Simulation summary

Calculations on Cs₂PbCl₂At₂ [I4/mmm] with PET-MAD-S 1.6 (machine-learned potential) (remark: without LO-TO splitting) yield a maximum zone-center phonon frequency (no LO-TO splitting) of 124 cm^-1. With r2SCAN+D4, we obtain for Ga5P3AsSb [R3m] an average volume per atom of 22.1 Å3/atom.